At the r2SCAN meta-GGA level, trigonal Mg$_6$Au$_{10}$Zn in P$\bar{3}$1m shows a mean Bader atomic volume of magnesium of 5.6 Å^3, a mean Bader atomic volume of gold of 25.3 Å^3 and a mean Bader atomic volume of zinc of 14.3 Å^3. At the r2SCAN meta-GGA level, Er3NiAl3Ge2 in P-62m shows an avg. Bader charge (Er) of 1.47 e, an avg. Bader charge (Ni) of -2.39 e, an avg. Bader charge (Al) of 0.79 e and an avg. Bader charge (Ge) of -2.18 e. At the r2SCAN meta-GGA level, Pt8Cu2Au in C2/m shows an E$_{form}$ of -0.05 eV per atom. At the r2SCAN meta-GGA level, trigonal Cs$_3$AcNp$_2$O$_9$ in P$\bar{3}$m1 shows a magnetic moment of 0.00 μ_B/atom. According to r2SCAN meta-GGA, orthorhombic Fr$_2$Rh$_3$O$_4$ in Fmmm has an imaginary dielectric function ε$_2$ (interband only) at 0.5 eV of 24, an imaginary dielectric function ε$_2$ (interband only) at 0.75 eV of 4.8, an imaginary dielectric function ε$_2$ (interband only) at 1 eV of 1.6, an imaginary dielectric function ε$_2$ (interband only) at 1.25 eV of 0.52, an imaginary dielectric function ε$_2$ (interband only) at 1.5 eV of 4.1 and an imaginary dielectric function ε$_2$ (interband only) at 2 eV of 1.9. According to r2SCAN meta-GGA, rhombohedral Ba$_8$RhAg$_6$ in R$\bar{3}$ has an avg. Bader charge (Ba) of 1.10 e, an avg. Bader charge (Rh) of -1.73 e and an avg. Bader charge (Ag) of -1.17 e. At the r2SCAN meta-GGA level, monoclinic Pd$_5$Pt$_2$Cu$_5$ in C2/m shows a ⟨ε$_2$^inter⟩ (800–2500 nm) of 47. According to r2SCAN+U+rVV10, monoclinic NH$_4$V(NH$_3$)O(PO$_4$) in P2$_1$ has a modulus of rigidity (G) of 21.7 GPa, a Young's modulus (Y) of 56.3 GPa, a Poisson's coefficient ν of 0.30, a density of 2.40 g cm⁻³, an inverse volume compressibility of 45.6 GPa and a universal anisotropy index A^U of 0.97. According to r2SCAN meta-GGA, monoclinic K$_2$Zn$_2$Si$_8$O$_{19}$ in C2 has a number of electrons in occupied 3p states per K atom of 6.0, an occupied K 3p band center relative to the valence band maximum of -11.18 eV, a number of electrons in occupied 3d states per Zn atom of 9.9, an occupied Zn 3d band center relative to the valence band maximum of -3.56 eV, a number of electrons in occupied 3p states per Si atom of 0.9 and an occupied Si 3p band center relative to the valence band maximum of -5.01 eV. At the r2SCAN meta-GGA level, hexagonal Ti$_4$ZnAlO$_2$ in P$\bar{6}$m2 shows a ρ × λ (worst axis) of 55.6 ×10⁻¹⁶ Ω m² and a current spin polarization of 13 %. According to r2SCAN meta-GGA, orthorhombic Sc$_3$Pd$_4$Sn$_4$ in Immm has an E$_{form}$ of -0.72 eV per atom. According to r2SCAN meta-GGA, tetragonal Nb$_2$Ni$_2$Pd in P4/mbm has an imaginary dielectric function ε$_2$ (interband only) at 3 eV of 27 and an imaginary dielectric function ε$_2$ (interband only) at 5 eV of 11. At the r2SCAN meta-GGA level, Y2Rh5CuB2 in No. 127 shows a mean Bader atomic volume of yttrium of 12.8 Å^3, a mean Bader atomic volume of rhodium of 17.1 Å^3, a mean Bader atomic volume of copper of 13.0 Å^3 and a mean Bader atomic volume of boron of 7.9 Å^3. According to HSE06 hybrid DFT, hexagonal Sc$_3$Al$_3$C$_2$O$_5$ in P6$_3$/mmc has a theoretical bandgap energy of 1.20 eV. At the r2SCAN+rVV10 shifted to the HSE06 gap level, triclinic C$_{19}$H$_{12}$O$_2$S in P$\bar{1}$ shows a refractive index extrapolated to infinite wavelength of 2.09, an electronic part of the relative permittivity (ε$_{el}$) of 4.38, a n at 589 nm of 2.54, a Δn (long-wavelength limit) of 0.961, an optical birefringence at 589 nm of 1.960 and an optical absorption edge at 1 μm⁻¹ (direct transitions only) of 1.99 eV. According to r2SCAN+rVV10, tetragonal BeGeSb$_2$ in I$\bar{4}$2d has a bulk modulus B of 60 GPa.